Compound  Case  Functional  Remark  Thermochemical threshold Eth(0 K) [eV]
gas-phase dissociative ionization e⁻ + α-terpinene → C9H13⁺ (SMILES C[CH]C1=CC=C(C)CC1) + CH3 + 2 e⁻  parent molecule: 1-isopropyl-4-methyl-1,3-cyclohexadiene  ωB97M-V//ωB97X-D3(BJ)  -  9.10
gas-phase dissociative electron attachment e⁻ + ScCl3(OMe2) → ScCl2(OMe2)⁻ + Cl  -  ωB97M-V//ωB97X-D3(BJ)  not checked against measurements; a ground state's spin is unsure; spin-contaminated  5.04
electron-impact ion-pair formation of Bi⁺ and S⁻ from gas-phase BiS  -  CCSD(T)//ωB97X-D3(BJ)  not checked against measurements; an atom's spin-orbit lowering may be too small  8.44
gas-phase dissociative electron attachment e⁻ + ZnCl(iPr-amd) → Zn(iPr-amd) + Cl⁻  iPr-amd: N,N'-diisopropylacetamidinato  r2SCAN-D4//ωB97X-D3(BJ)  not checked against measurements  1.09